crystal	symmetry	system	theory	remark	defect formation energy [eV]
OP2Si2	Cmc21	neutral P vacancy (V_P), 30 atoms per supercell, pure elements as reference	DFT (PBE)	-	2.8
Ge5Si4Sn	Cm	neutral native Ge interstitial (Ge_i), 30 atoms per supercell, pure elements as reference	SCAN	doubtful: it includes the strain energy of another functional's geometry	3.6
BiLa4Sb3	Pm-3m	neutral La vacancy (V_La) (next to 6 Sb), 32 atoms per supercell, pure elements as reference	PET-MAD-S 1.6 (machine-learned potential)	-	5.4
AsGa3PSb	P3m1	neutral Ga vacancy (V_Ga) (next to 3 As and 1 Sb), 24 atoms per supercell, pure elements as reference	DFT-LDA	doubtful: it includes the strain energy of another functional's geometry	3.0
AlGaInPSb2	P21	neutral Ga vacancy (V_Ga), 24 atoms per supercell, pure elements as reference	PET-OMAD-S (machine-learned potential)	-	2.1
MgS	P3m1	neutral Mg vacancy (V_Mg) (site 3 of 8), 64-atom host supercell, Mg-rich regime	DFT (PBE)	-	5.8
Bi2O2Se	I4/mmm	neutral Se-on-Bi antisite defect (Se_Bi), 25 atoms per supercell, pure elements as reference	SevenNet-l3i5 (machine-learned potential)	-	2.8
B6P	R-3m	neutral B vacancy (V_B) (next to 6 B), 28-atom host supercell, P-rich regime	r²SCAN+D3(BJ)	doubtful: it includes the strain energy of another functional's geometry	4.8
CdS5Zn4	Cm	neutral Zn vacancy (V_Zn) (site 4 of 4), 30 atoms per supercell, pure elements as reference	DFT (PBEsol)	-	4.2
LuRu2Si2	I4/mmm	neutral Ru-on-Lu antisite defect (Ru_Lu), 25 atoms per supercell, pure elements as reference	DFT (PBE)	-	4.0
TiSiGe	P2/c	neutral Ti-on-Si antisite, 24-atom cell, from the pure elements	r2SCAN meta-GGA	doubtful: it includes the strain energy of another functional's geometry	0.6
Al2AsSb	P3m1	neutral As-on-Al antisite defect (As_Al) (site 6 of 6), 48 atoms per supercell, pure elements as reference	r2SCAN meta-GGA	-	1.8
In3P2As	P3m1	neutral In-on-P antisite (site 2 of 4), 36-atom cell, from the pure elements	PBE+D3	doubtful: it includes the strain energy of another functional's geometry	2.8
hexagonal Na3Sb	P63/mmc	neutral Sb vacancy (V_Sb), 24-atom host supercell, Na-rich regime	r2SCAN meta-GGA	-	1.1
MoSe3TeW	Cm	neutral Te-on-Mo antisite defect (Te_Mo) (next to 5 Se and 1 Te), 24 atoms per supercell, pure elements as reference	DFT (PBEsol)	doubtful: it includes the strain energy of another functional's geometry	4.3
HfO4Zr	P-4m2	neutral O vacancy (V_O) (next to 2 Hf), 24 atoms per supercell, pure elements as reference	DFT (PBEsol)	-	6.3
C3HfTa2	P-3m1	neutral Hf vacancy (V_Hf), 24 atoms per supercell, pure elements as reference	DFT-LDA	doubtful: it includes the strain energy of another functional's geometry	6.9
C3Ge3Si4Sn2	Pmm2	neutral native C interstitial (C_i), 24 atoms per supercell, pure elements as reference	PET-OMat-S (machine-learned potential)	-	2.1
CuPSiZr	P4/nmm	neutral native P interstitial (P_i), 32 atoms per supercell, pure elements as reference	MACE-MPA-0 (machine-learned potential)	-	2.5
Mo2S3Te	P3m1	neutral Cu interstitial, 24-atom cell, from the pure elements	vdW-DF	doubtful: it includes the strain energy of another functional's geometry	2.2
W3MoGeSi7	Pmm2	neutral Ge-on-Si antisite (site 1 of 5), 24-atom cell, from the pure elements	DFT (PBEsol)	-	0.7
S8Sn3Ti	R-3m	neutral S vacancy (V_S) (next to 3 Sn), 24 atoms per supercell, pure elements as reference	SCAN	doubtful: it includes the strain energy of another functional's geometry	1.3
AgMg	R-3m	neutral O interstitial (O_i), 32-atom host supercell, Ag-rich regime	DFT-LDA	-	-3.4
C2K2Pt	P-3m1	neutral O interstitial (O_i), 30 atoms per supercell, pure elements as reference	DFT (PBE)	doubtful: it includes the strain energy of another functional's geometry	-0.6